ordered Ga0.25Al0.75N (P3m1), under uniaxial strain of +2.4% in the [0001] direction; PET-MAD-S 1.6 (machine-learned potential); lattice thermal conductivity (κxx + κyy + κzz)/3 at 300 K: 131.7 W/m·K; 300 K lattice thermal conductivity (LTC) transverse to the c axis: 160.5 W/m·K; κL,c(300 K): 73.96 W/m·K; lattice thermal conductivity (κxx + κyy + κzz)/3 at 300 K with one isotope per element: 136.0 W/m·K
wulfenite (lead molybdenum oxide) (I41/a); r²SCAN; lattice thermal conductivity (κxx + κyy + κzz)/3 at 300 K: 1.306 W/m·K; 300 K lattice thermal conductivity (LTC) transverse to the c axis: 1.381 W/m·K; κL,c(300 K): 1.156 W/m·K; lattice thermal conductivity (κxx + κyy + κzz)/3 at 300 K with one isotope per element: 1.310 W/m·K [experiment: thermal conductivity 1.5 W/(m K) (scheelite, single crystal, 298 K), thermal conductivity 1.5 W/(m K) (along c)]
MgZn2S3 (P63mc); PET-OMat-S+D3(BJ) (machine-learned potential); lattice thermal conductivity (κxx + κyy + κzz)/3 at 300 K: 14.69 W/m·K; 300 K lattice thermal conductivity (LTC) transverse to the c axis: 16.26 W/m·K; κL,c(300 K): 11.56 W/m·K; lattice thermal conductivity (κxx + κyy + κzz)/3 at 300 K with one isotope per element: 15.35 W/m·K
ScBiV2O8 (I-4m2); r²SCAN; lattice thermal conductivity (κxx + κyy + κzz)/3 at 300 K: 2.006 W/m·K; 300 K lattice thermal conductivity (LTC) transverse to the c axis: 1.966 W/m·K; κL,c(300 K): 2.085 W/m·K; lattice thermal conductivity (κxx + κyy + κzz)/3 at 300 K with one isotope per element: 2.006 W/m·K
GaAl2As2Sb (I-4m2), at 6 GPa; r²SCAN; lattice thermal conductivity (κxx + κyy + κzz)/3 at 300 K: 34.35 W/m·K; 300 K lattice thermal conductivity (LTC) transverse to the c axis: 38.04 W/m·K; lattice thermal conductivity (κxx + κyy + κzz)/3 at 300 K with one isotope per element: 34.88 W/m·K
NaMgAs (F-43m); PET-OMAD-S+D3(BJ) (machine-learned potential); lattice thermal conductivity (κxx + κyy + κzz)/3 at 300 K: 6.153 W/m·K; lattice thermal conductivity (κxx + κyy + κzz)/3 at 300 K with one isotope per element: 6.197 W/m·K
mercury(II) telluride (HgTe) (F-43m), under uniaxial strain of +3% in the [111] direction; r²SCAN (remark: doubtful: two programs disagree under PBEsol); lattice thermal conductivity (κxx + κyy + κzz)/3 at 300 K: 1.159 W/m·K; lattice thermal conductivity (κxx + κyy + κzz)/3 at 300 K with one isotope per element: 1.161 W/m·K [experiment: unstrained HgTe (F-43m): thermal conductivity 0.02 W/(cm K), or 2 W/(m K)]
TiGeO4 (Cmmm); PET-OMat-S (machine-learned potential); lattice thermal conductivity (κxx + κyy + κzz)/3 at 300 K: 13.30 W/m·K; lattice thermal conductivity (κxx + κyy + κzz)/3 at 300 K with one isotope per element: 13.47 W/m·K